Calculated properties

c-Ge (Fd-3m) at a substitutional As doping level of 3.4×10²⁰ cm⁻³ (atomic fraction 0.781%), periodic array of neutral dopants, at the undoped r2SCAN lattice, no spin-orbit coupling, conduction band edge taken at L by DFT-r2SCAN (remark: not checked against measurements) → Fermi level above the conduction band edge (undoped host with as many electrons in rigid bands) 0.291 eV, density of states at the Fermi level (undoped host with as many electrons in rigid bands) 1.9e+21 per eV per cm³
amorphous In-Ga-Zn-O (In:Ga:Zn = 1:3:2), 96 O atoms, defect-free, quenched sample 4 by DFT-r2SCAN (remark: not checked against measurements; a learned potential made the glass) → mean initial-state O 1s binding-energy shift (of the 22 bonded to 2 Ga and 1 Zn, relative to the mean of all) 0.13 eV, mean initial-state O 1s binding-energy shift (of the 3 bonded to 2 Ga and 2 Zn, relative to the mean of all) 0.37 eV, mean initial-state O 1s binding-energy shift (of the 6 bonded to 3 Ga, relative to the mean of all) 0.48 eV, mean initial-state O 1s binding-energy shift (of the 7 bonded to 1 Ga and 2 Zn, relative to the mean of all) -0.45 eV, mean initial-state O 1s binding-energy shift (of the 5 bonded to 1 Ga and 3 Zn, relative to the mean of all) 0.21 eV, mean initial-state O 1s binding-energy shift (of the 7 bonded to 2 In and 1 Ga, relative to the mean of all) -0.37 eV
scission of CH₃C(CH₂)NCCHN* into CH₂C(CH₂)NCCHN* and H* on the (100) face of the δ phase of Ni₂Si terminated by Ni (axes b < a < c) by harmonic transition-state theory on RPBE//rev-vdW-DF2 → log10 of the forward rate constant in s⁻¹ (200 °C) 4.6, log10 of the forward rate constant in s⁻¹ (300 °C) 6.0, log10 of the forward rate constant in s⁻¹ (400 °C) 6.9, log10 of the backward rate constant in s⁻¹ (300 °C, per site at unit coverages) 8.5
tetragonal PbTiO3 in P4mm, interstitial P by DD-RSH-CAM → distance from the P atom to its nearest neighbour, O (charge +5) 1.61 Å, distance from the P atom to its nearest neighbour, O (charge +3) 1.67 Å, distance from the P atom to its nearest neighbour, O (charge +2) 1.67 Å, distance from the P atom to its nearest neighbour, O (charge -1) 1.63 Å